Simulation summary

r²SCAN predicts that Sr3P3N7 (space group P2/c) has a formation energy of -1.17 eV per atom.
HSE06 gives ZnBeSe$_{2}$ (space group Cm, no. 8) an electronic permittivity of 5.78, a refractive index of 2.40, a birefringence of 0.038, a reflectance below the gap of 0.170 and an electronic polarisability of 11.7 Å³ per formula unit.
r²SCAN gives LiTaSiO$_{5}$ (space group C2/c, no. 15) a theoretical band gap of 4.34 eV.
r²SCAN+rVV10 gives Na2ZnBr4 (space group Pnma) (at 300 K) a frequency below which heat is carried in 100 nm grains (50%) of 27 cm-1 and a frequency below which heat is carried in 100 nm grains (90%) of 73 cm-1.
r²SCAN predicts that SrGaGe (space group P6$_{3}$/mmc, no. 194) has a mean phonon frequency (Sr) of 111 cm-1, a mean phonon frequency (Ga) of 139 cm-1 and a mean phonon frequency (Ge) of 145 cm-1.
r²SCAN gives Zn2GeSiP4 (space group I-4) a nearest neighbours (Si–P) of 2.26 Å, a nearest neighbours (Ge–P) of 2.33 Å and a nearest neighbours (Zn–P) of 2.36 Å.
HSE06+SOC predicts that p-type conduction in CsBe$_{2}$(BO$_{3}$)F$_{2}$ (space group R32, no. 155) has a Seebeck coefficient at 600 K (doping 1e+18 per cm³) of 776 μV/K, a Seebeck coefficient at 600 K (doping 1e+19 per cm³) of 578 μV/K, a Seebeck coefficient at 600 K (doping 1e+20 per cm³) of 380 μV/K and a Seebeck coefficient at 600 K (doping 1e+21 per cm³) of 184 μV/K.
r²SCAN gives Ag$_{4}$TiS$_{4}$ (space group I-42m, no. 121) a nearest neighbours (Ti–S) of 2.31 Å and a nearest neighbours (Ag–S) of 2.54 Å.